Simulation summary

| formula | space group | functional | result |
|---|---|---|---|
| Rb₅Nb₃OF₁₈ | I4cm | r2SCAN+SOC | SOC-corrected r2SCAN band gap 4.71 eV |
| Ca5Si2O8(CO3) | P21/c | r2SCAN | effective mass of electrons 0.72 m0 |
| SrTb2Fe2O7 | P42/mnm | r2SCAN | average spin moment per Fe atom including induced moments 4.67 μ_B |
| CaPtGe₃ | I4mm | r2SCAN | shear modulus G 28.3 GPa; modulus of elasticity in tension 77.0 GPa; Poisson's ratio (μ) 0.36; calculated density 7.60 g/cm3; K 92.4 GPa; elastic anisotropy (universal index) 0.08 |
| NaBiNiO₄ | Imma | r2SCAN+U | closest Bi–O contact distance 2.06 Å; closest Ni–O contact distance 2.11 Å; closest Na–O contact distance 2.19 Å |
| SrB₄O₆F₂ | P1̄ | r2SCAN | elastic constant C11 88.0 GPa; elastic constant C12 2.7 GPa; elastic constant C13 1.0 GPa; elastic constant C22 211 GPa; elastic constant C23 8.1 GPa; elastic constant C33 56.5 GPa |
| Y₄Te₅Se | C2/m | r2SCAN+rVV10 | ρ × λ (worst axis) 956 ×10⁻¹⁶ Ω m² |
| CaGeF6 | P312 | r2SCAN | hydrostatic pressure coefficient of the energy gap 69.9 meV/GPa; calculated bandgap volume deformation potential αV -3.08 eV; calculated logarithmic volume derivative of the minimum direct bandgap -3.18 eV; K 44.0 GPa |
| La₂Mg₁₅Zn₂ | R3̄m | r2SCAN | Zn quadrupolar coupling constant CQ (absolute value) 5.90 MHz; highest Zn NQR frequency 1.77 MHz |
| DyCo(CN)₆·4H₂O | Cmcm | r2SCAN+rVV10 | number of electrons in occupied 5d states per Dy atom 1.3; centre of gravity of the occupied Dy 5d states with respect to the top of the valence band -3.36 eV; number of electrons in occupied 3d states per Co atom 7.6; centre of gravity of the occupied Co 3d states with respect to the top of the valence band -1.72 eV; number of electrons in occupied 2p states per C atom 2.5; centre of gravity of the occupied C 2p states with respect to the top of the valence band -2.84 eV |
| Ca₂Fe₁₂P₇ | Pm | r2SCAN | Ca 3d PDOS at EF (states/eV/Ca atom) 0.13; Fe 3d PDOS at EF (states/eV/Fe atom) 0.52; P 3p PDOS at EF (states/eV/P atom) 0.10 |
| CoSn4 | Ccce | r2SCAN | average net Bader charge per Co atom -0.44 e; average net Bader charge per Sn atom 0.11 e |